Simulation summary

r²SCAN gives Li_Y in trigonal yttrium oxyfluoride a Q_Bader(Li), q = 0 of 0.92 e and a Q_Bader(Li), q = -2 of 0.92 e.